compound & symmetry & system & method & remark & result \\
\hline
(101) L10 AuCu surface & - & slab thickness = 15.5 Å & HSE06 & doubtful & density of states within about 0.2 eV of the Fermi energy 0.245 states/eV per atom \\
Na2TiNi2S4 & C2/m & - & optB88-vdW & - & density of states within about 0.2 eV of the Fermi energy 0.642 states/eV per atom \\
Ni3Te2Se4 & C2/m & - & r2SCAN+rVV10 & - & density of states within about 0.2 eV of the Fermi energy 0.548 states/eV per atom \\
(11-20) La2Cu2GeSn surface & P-6m2 & slab thickness = 8.8 Å & r²SCAN & doubtful & density of states within about 0.2 eV of the Fermi energy 0.370 states/eV per atom \\
TiRhGe & - & (11-20) film, about 9 Å thick (on the ordered crystal's own axes), with Cu for the outermost Rh & HSE06 & - & density of states within about 0.2 eV of the Fermi energy 0.451 states/eV per atom \\
ThCr2Si2-type BaRu2As2 & - & - & r²SCAN & - & density of states within about 0.2 eV of the Fermi energy 0.342 states/eV per atom \\
Fe6CoPt2Ni & P4mm & - & r²SCAN & - & density of states within about 0.2 eV of the Fermi energy 0.612 states/eV per atom; spin polarization near EF -58.73 %; highest spin magnetic moment among all atomic sites 3.324 μ_B \\
(100) V4Ru4Ir5 surface & I4/m & slab thickness = 9.7 Å & HSE12s & - & density of states within about 0.2 eV of the Fermi energy 0.715 states/eV per atom \\